Simulation summary

| compound | space group | system | functional | remark | result | observed |
|---|---|---|---|---|---|---|
| BiAu8 | P4/nmm, #129 | - | DFT (r2SCAN) | - | mean atomic volume 19.0 A^3/atom | - |
| Gd3Nb4O3 | I4/mmm | - | DFT (r2SCAN) | - | maximum local magnetic moment 6.95 μ_B; μ_0M_s 0.00 T; unsigned degree of spin polarisation at E_F 0.00 % | - |
| PtZr3B3 | P2/m, #10 | - | DFT (r2SCAN) | - | mean atomic volume 13.6 A^3/atom | - |
| VBaO3 | P63/mmc, #194 | - | DFT (r2SCAN) | - | mass per unit volume 5.92 g/cm^3; E_compound − E_competing phases 71 meV/atom; cohesive energy 6.01 eV/atom; density of states at the Fermi level 0.18 per eV per atom | - |
| BaSrNi2O4 | I4/mmm | (112) surface | DFT (r2SCAN) | - | vacuum work function 3.20 eV | - |
| Bi2Te2O7 | C2/m, #12 | - | derived from r2SCAN and from the RPA on formation and cohesion (on r2SCAN's orbitals) | - | shift in formation energy E_f on going from DFT to RPA -0.02 eV/atom | - |
| Fe9Y2Ce(0001) surface | R-3m, #166 | - | DFT (r2SCAN) | - | specific surface energy 1.59 J m-2 | - |
| TaSc2FeS6 | P3m1, #156 | - | r2SCAN+rVV10 | - | net magnetization 0.00 μB per atom | - |
| CrFeCuO3 | P-1, #2 | - | r2SCAN+U | - | theoretical energy band gap 1.79 eV | - |
| In3Lu2P5 | P21/c, #14 | - | r2SCAN+rVV10 | - | mean atomic volume 23.0 A^3/atom | - |
| FePd6Au | Fm-3m | - | DFT (r2SCAN) | - | maximum local magnetic moment 3.62 μ_B; μ_0M_s 0.52 T; unsigned degree of spin polarisation at E_F 63 %; lowest energy among non-FM spin configurations, referenced to FM 61 meV per magnetic atom | - |
| divanadium pentoxide (V2O5) | C2/m, #12 | - | r2SCAN+rVV10 | - | mass per unit volume 3.46 g/cm^3; E_compound − E_competing phases 49 meV/atom; cohesive energy 5.90 eV/atom | V2O5 (orthorhombic, Pmmn): cohesive energy = 3802 kJ/mol, or 5.629 eV per atom (atomization energy at 0 K); V2O5 (rhombic, Pmmn): density = 3.357 g/cm³ (291 K) |
| TiAl2S4 | P4122, #91 | - | r2SCAN+rVV10 | - | maximum local magnetic moment 1.27 μ_B; μ_0M_s 0.00 T; lowest energy among non-FM spin configurations, referenced to FM -25 meV per magnetic atom | - |
| ScSrO | P4/nmm, #129 | - | DFT (r2SCAN) | - | formation energy from the elements -2.01 eV/atom | - |
| RuTiTeO7 | P21212, #18 | - | r2SCAN+rVV10 | - | formation energy from the elements -1.77 eV/atom | - |
| Ti3HfO5 | Imm2, #44 | - | r2SCAN+U | the magnetic order is undecided | maximum local magnetic moment 0.72 μ_B; μ_0M_s 0.06 T; unsigned degree of spin polarisation at E_F 26 % | - |